Calculated properties

| formula | symmetry | system | theory | remark | ΔH$_{f}$ [eV per atom] |
|---|---|---|---|---|---|
| Sr3TiAl2O9 | P-3m1 | - | r²SCAN | - | -3.11 |
| rhombohedral PtSrBaGe | R3m, #160 | - | HSE06 | doubtful: it includes the strain energy of another functional's geometry | -0.77 |
| Mg3SSe2 | Cc | - | MACE-MPA-0 (machine-learned potential) | - | -1.31 |
| tetragonal W$_{4}$NbTa$_{3}$ | I4mm, #107 | - | PBEsol | - | -0.07 |
| orthorhombic AuMgSr | Pnma, #62 | - | r²SCAN | - | -0.64 |
| orthorhombic Zn$_{3}$Hf$_{2}$ | Cmcm, #63 | - | PET-OMAD-S (machine-learned potential) | - | -0.23 |
| orthorhombic MoZrGe | Pnma, #62 | - | mBEEF | doubtful: it includes the strain energy of another functional's geometry | -0.65 |
| monoclinic ZnMgS$_{2}$ | Cm, #8 | - | SG4 | doubtful: it includes the strain energy of another functional's geometry | -1.01 |
| monoclinic In$_{2}$Hf$_{5}$ | C2/m, #12 | - | LDA | doubtful: it includes the strain energy of another functional's geometry | -0.15 |
| monoclinic Nb$_{10}$Ta | C2/m, #12 | - | PET-MAD-S 1.6 (machine-learned potential) | - | 0.00 |
| cubic Pb$_{5}$Sn$_{3}$Cu$_{4}$ | P-43m, #215 | - | SOGGA | - | 0.12 |
| LaCrAs2 | R-3m | - | HSE06 | doubtful: it includes the strain energy of another functional's geometry | -1.05 |
| rhombohedral InHfSe$_{2}$ | R3m, #160 | - | LDA | - | -0.98 |
| SrLa5Au6 | Cmmm | - | HSE06 | doubtful: it includes the strain energy of another functional's geometry | -0.77 |
| PbCdI4 | C2/m | sheet, 1 layer | vdW-DF-cx | doubtful: it includes the strain energy of another functional's geometry | -0.89 |
| cubic Ru$_{6}$Hf$_{2}$C | Fm-3m, #225 | - | MS1 | doubtful: it includes the strain energy of another functional's geometry | -0.36 |